Calculated properties

[WC] Pt3Cu (space group P63/mmc): electronic DOS in a window of about ±0.2 eV centered on the Fermi energy = 0.935 states/eV per atom
[LDA (VWN)] CaMgIn (space group P4/nmm), at 2 GPa (remark: doubtful): electronic DOS in a window of about ±0.2 eV centered on the Fermi energy = 0.416 states/eV per atom